Q: What does rev-vdW-DF2 give for orthorhombic CoHfNiZr [Amm2]?
A: The E_form is -0.5 eV atom⁻¹.